Simulation summary

## O vacancy near the SiO2/strained-Si0.75Ge0.25(110) interface, strain set by Si, in a-SiO2, 3.4 Å from interface 2, site bonded to 2 Si, EF at the Si0.75Ge0.25 VBM, referenced to molecular O2
HISS results
remark: one site in one model; its rebonding leaves an atom further out short of a bond; not checked against measurements
formation energy (charge +2): 6.07 eV

## gas-phase reaction GeCl2(OH)2 + H2O → GeCl(OH)3 + HCl
ωB97X-D3(BJ) results
Ge-Cl distance (reacting bond in the first reactant): 2.13 Å
Ge-Cl Mayer bond order (reacting bond in the first reactant): 1.08
Hirshfeld charge on the Ge in the first reactant: 0.54 e
H-O distance (reacting bond in the second reactant): 0.96 Å
H-O Mayer bond order (reacting bond in the second reactant): 1.00

## fluorinated (10-10) facet of wurtzite-phase ZnO carrying 11.9 F per square nanometre, ligand transfer F* + SiF3Cl → Cl* + SiF4, which hands Cl to a top Zn atom (originally bonded to 4 F and 1 O), 1.34 nm² surface cell
rev-vdW-DF2//r2SCAN+rVV10 results
remark: not checked against measurements; other bonds change too; the surface is metastable, as it has a lower form
reaction energy (from the separated reactants to the adsorbed products, before desorption): -0.60 eV

## antiferrodistortive strontium titanium trioxide, Ag_Ti center, charge -1, spin 1, about C1 symmetry, nucleus: O with 1 Ti at 1.84 Å, 1 Ag at 2.09 Å and 3 Sr at 2.57 to 2.77 Å, 2.09 Å from the atom with the most spin, mean of 3 alike
HSE06 results
remark: some of the distortion may be the host's own
net p spin on the atom (in its PAW sphere): 0.130 electrons

## beta-Ga2O3 in C2/m, Be on Ga's site next to a vacancy of Ga, charge -1, spin 1/2, on the Ga site with 4 O at a mean 1.84 Å and the Ga site with 6 O at a mean 2.00 Å, about C1 symmetry, nucleus: O with 1 O at 1.30 Å and 1 Ga at 2.20 Å, with the most spin
HSE06 results
remark: this charge is never the stable one; the ground state is unsure
isotropic ¹⁷O hyperfine coupling a: -46.4 MHz
axial ¹⁷O hyperfine coupling b (A∥ = a + 2b): -89.8 MHz
quadrupole coupling eQVzz/h of ¹⁷O: 15.5 MHz
field-gradient asymmetry η: 0.89
net spin on the atom (in its Voronoi cell): 0.515 electrons
net s spin on the atom (in its PAW sphere): 0.009 electrons

## rutile SnO2(110), hydroxylated with 4.7 terminal OH/nm² and 4.7 bridging OH/nm², reaction O-H* + O-Sn(OMe)3* → (O)2Sn(OMe)2* + MeOH (later ligand exchange; following O-H* + Sn(OMe)4 → O-Sn(OMe)3* + MeOH; the grafted Sn is bonded to one O and one OH of the surface), 1.29 nm² surface cell
r2SCAN+rVV10 results
remark: not checked against measurements; sensitive to the slab's thickness; the starting surface has a lower form
reaction energy (to the separated products): 1.06 eV
reaction energy (to the separated products, at the best site found): 0.94 eV
reaction energy (to the adsorbed products, before desorption): 0.14 eV
desorption energy of the gaseous product: 0.92 eV

## 3C-carborundum, B_C–N_C center, 3C polytype, charge +1, spin 1/2, about Cs symmetry, nucleus: Si with 4 C at 1.88 to 1.90 Å, 4.76 Å from the atom with the most spin, mean of 2 alike
PBEsol on HSE06 geometries results
remark: the isotropic part lacks core polarization
isotropic ²⁹Si hyperfine coupling a: -1.96 MHz
axial ²⁹Si hyperfine coupling b (A∥ = a + 2b): -2.37 MHz

## gas-phase dissociative ionization e⁻ + Sc(OH)(OiPr)2 → Sc(OH)(OiPr) + OiPr⁺ (rearranged) + 2 e⁻
PBE0-D3(BJ)//ωB97X-D3(BJ) results
remark: not checked against measurements
thermochemical threshold energy at 0 K: 10.43 eV

## Y/TiN(100) (single adatom, bare surface)
RPBE results
remark: the same calculation in r2SCAN+rVV10 missed its lab check on metal adatoms; the program warned about an electronic state
adsorption energy from the free atom (negative if bound): -2.132 eV

## bare Rh(111), band of the skeletal bend at Mo bonded to five F and three Rh (mixed with the Mo-F stretch of F bonded to Mo and Rh; the higher in wavenumber of 2 such; one mode per cell) at the reacting site after the step MoF6 → MoF5* + F*, 1.0 nm² cell
r2SCAN+rVV10 results
remark: not checked against measurements; the product may have lower forms
infrared intensity (per cell, field normal to the surface): 0.3 km/mol

## (101) surface of α-cristobalite (SiO2) with 4.9 F nm⁻², one impact of a neutral 50 eV Ar atom, normal incidence at 0 K, aimed 0.1 Å off the highest Si, the path missing an F 1.3 Å above the top by 0.72 Å and an Si 0.1 Å below the top by 0.10 Å, z measured downward from the host's highest atom, negative above it
r2SCAN molecular dynamics results
remark: one trajectory, not a mean
gain in potential energy (at 26.2 fs): 11.40 eV
gain in potential energy (at 37.8 fs): 18.50 eV
gain in potential energy (at 65.9 fs): 26.06 eV
gain in potential energy (at 94.2 fs): 24.85 eV
gain in potential energy (at 140.2 fs): 24.57 eV
gain in potential energy (at 168.9 fs): 21.70 eV

## zirconium disilicide in Cmcm, free-standing 0.84 nm diameter [001] nanowire, wire stoichiometry Zr4Si8, 12 atoms in the 1D unit cell
PBEsol on rescaled r2SCAN geometries results
largest atomic magnetic moment: 0.29 μB
lowest atomic magnetic moment (negative if opposed to the largest): -0.02 μB
net sum of the atomic magnetic moments (per 12-atom cell): 0.27 μB

## cubic yttrium sesquioxide in Ia-3, Al_Y–O_i center, charge -2, C1 symmetry, local vibrational mode: the 5th highest of 5
r²SCAN results
remark: its lab check passed, but had no case like this; may lie within the host's longitudinal optical band
harmonic wavenumber: 641 cm-1
harmonic wavenumber (¹⁸O in place of ¹⁶O at the defect's O): 635 cm-1

## unsupported (100) nanosheet comprising 6 cationic layers of orthorhombic Pca21-ZrO2, Dy-doped in the second cation plane, 2 Zr replaced and 1 O removed per 1×2 cell of 51 Å², no adsorbates, polar axis c
PBEsol on r2SCAN+rVV10 geometries results
remark: not checked against measurements; the doped film is only metastable
solution energy (taking up bixbyite Dy2O3 and giving off monoclinic ZrO2): 0.392 eV per Dy
change on doping in the vacuum-level step (face near the dopants minus far face): -0.35 eV

## Ge replacing Cu at the (211) twin in θ CuAl2, area per solute atom of 0.74 nm²
RPBE results
remark: not checked against measurements
segregation energy from a substitutional site in bulk CuAl2 (negative if bound) (most stable site): -0.18 eV

## monoclinic HfO2 in P21/c, Al on Hf's site next to S on O's site, charge 0, spin 1/2, on the O site with 3 Hf at a mean 2.08 Å, about C1 symmetry, nucleus: O with 1 Al at 2.09 Å, 2 Hf at 2.10 to 2.11 Å and 1 S at 2.28 Å, 2.28 Å from the atom with the most spin
r2SCAN on HSE06 geometries results
remark: this charge is never the stable one
quadrupole coupling eQVzz/h of ¹⁷O: -4.26 MHz
net spin on the atom (in its Voronoi cell): 0.328 electrons